Calculated properties

compound; case; theory; remark; peak cross-section of the O K-edge absorption (1st of 2 peaks) [Mb]; peak cross-section of the O K-edge absorption (2nd of 2 peaks) [Mb]
a-InGaZnO4 (low density, 4.75 g/cc); O atom (neighbours Ga at 1.80 Å (which has 4 O), Zn at 1.95 Å (4 O), In at 2.13 Å (5 O)), quenched structure 7, no defects, broadening of 1 eV, energy axis shifted so the ZnO peak matches experiment; r²SCAN with a full core hole; "not checked against measurements; a learned potential made the glass"; 1.01; 0.48